In2AlGaSe6 in P1 by TPSS (remark: doubtful: it includes the strain energy of another functional's geometry) -> formation energy referenced to the Cc phases of InGaSe<sub>3</sub> and InAlSe<sub>3</sub> 0.373 meV atom⁻¹